[B2GP-PLYP-D3(BJ)//ωB97X-D3(BJ)] dissociative electron ionisation of an isolated NbF2Cl molecule into NbF2⁺, atomic chlorine and 2 outgoing electrons (remark: not checked against measurements): thermochemical threshold Eth(0 K) = 12.46 eV
[B2GP-PLYP-D3(BJ)//ωB97X-D3(BJ)] the gas-phase ion-pair formation e⁻ + Zr(OtBu)2 → Zr(OtBu)⁺ + OtBu⁻ + e⁻ (remark: not checked against measurements): thermochemical threshold Eth(0 K) = 9.03 eV